Simulation summary

We ran r2SCAN+rVV10 on Hf(0001) on Sb2O3(100) (valentinite structure) and found that its metal–substrate distance is 2.04 Å.